First-principles data

With LDA on r2SCAN+rVV10 geometries, we obtain for a free-standing (111) slab of cubic (Fm-3m) ZrO₂ with 5 cation layers (2 H₂O adsorbed on each surface per 45 Å² cell) (remark: not checked against measurements) an E(parent bulk) − E(monoclinic P21/c bulk) of 94.9 meV per cation. With r2SCAN on r2SCAN+rVV10 geometries, we obtain for a vacuum-separated HfO₂ (011) slab containing 8 cation planes and constructed from the non-centrosymmetric orthorhombic structure (space group Pca2_1) (1 by 2 cell, polar axis c, positive face gains 1 F⁻ and negative face has as many O swapped out for F per 74 Å² cell) (remark: not checked against measurements) an E(parent bulk) − E(monoclinic P21/c bulk) of 61.7 meV per cation and an electron potential energy in vacuum outside the positive polar surface minus that outside the negative one of -0.39 eV.